First-principles data

r2SCAN+D3(BJ) predicts that Ga12SbTe8Se3 [Cm] (close pair) (remark: doubtful) has a pair interaction energy (negative = attractive) of -0.152 eV.
GGA-PBE predicts that GeSn3PO7 [Pmm2] (middle pair) has a pair interaction energy (negative = attractive) of -1.194 eV.
GGA-PBE gives In2Sc2Cd2O7N [Pm] (middle pair) (remark: doubtful: it includes the strain energy of another functional's geometry) a pair interaction energy (negative = attractive) of 0.110 eV.
GGA-PBEsol predicts that In₆CdAs₄Sb₃ [P1] (distant dopant pair) (remark: doubtful: it includes the strain energy of another functional's geometry) has a pair interaction energy (negative = attractive) of 0.072 eV.
GGA-PBE gives Li₈BC₇ [Fmm2] (closely spaced dopants) (remark: doubtful: it includes the strain energy of another functional's geometry) a pair interaction energy (negative = attractive) of -0.650 eV.
GGA-PBEsol gives Al₆Sc₉C₂N₁₃ [Cm] (distant dopant pair) (remark: doubtful: the reference from which the result counts may be unsound) a pair interaction energy (negative = attractive) of -0.060 eV.
PET-OMAD-S (machine-learned potential) predicts that CdPd7Si4 [Cm] (middle pair) (remark: doubtful: the cells may differ in a second way, such as a distortion that only some of them made, so their differences needn't come from the stated change) has a pair interaction energy (negative = attractive) of -0.776 eV.
r²SCAN gives Sn₃ZrAsTe₇ [R3̄m] (intermediate pair) (remark: doubtful: it includes the strain energy of another functional's geometry) a pair interaction energy (negative = attractive) of 0.020 eV.
MEAM (force field) gives Pt₇Ni [P4/mmm] (distant dopant pair) a pair interaction energy (negative = attractive) of -0.039 eV.
GGA-PBE predicts that Zn₂Mg₄O₅Cl [Cm] (closely spaced dopants) (remark: doubtful: the cells may differ in a second way, such as a distortion that only some of them made, so their differences needn't come from the stated change) has a pair interaction energy (negative = attractive) of -4.734 eV.
Stillinger-Weber (force field) gives Cd₉TeSe₈ [Cm] (intermediate pair) a pair interaction energy (negative = attractive) of -0.039 eV.
GGA-PBE predicts that Se₈Cl [P1] (closely spaced dopants) (remark: doubtful) has a pair interaction energy (negative = attractive) of -1.883 eV.
MACE-MPA-0 (machine-learned potential) gives Si₇P [R3̄m] (closely spaced dopants) a pair interaction energy (negative = attractive) of 0.370 eV.
SevenNet-l3i5 (machine-learned potential) predicts that In₂Si₂₅C₂₇ [Imm2] (closely spaced dopants) has a pair interaction energy (negative = attractive) of 0.399 eV.
CHGNet 0.3.0 (machine-learned potential) gives AgCu7PbN3 [Cm] (middle pair) (remark: doubtful: the cells may differ in a second way, such as a distortion that only some of them made, so their differences needn't come from the stated change) a pair interaction energy (negative = attractive) of -0.356 eV.
r²SCAN predicts that Ga₉In₂GeAs₁₂ [P3m1] (distant dopant pair) has a pair interaction energy (negative = attractive) of -0.005 eV.